silver chromium disulfide [R3m, #160] was studied in HSE06 hybrid DFT, where its calculated electronic band gap equals 2.0 eV.
half-Heusler NaCdAs was studied in r2SCAN meta-GGA, where its calculated electronic band gap equals 0.0 eV.
MgAl<sub>2</sub>GeN<sub>4</sub> [I-42m, #121] was studied in HSE06 hybrid DFT, where its calculated electronic band gap equals 4.7 eV.
Within r2SCAN meta-GGA, Hf<sub>4</sub>GaN<sub>2</sub> [P6<sub>3</sub>/mmc, #194] is found to have a calculated electronic band gap of 0.0 eV.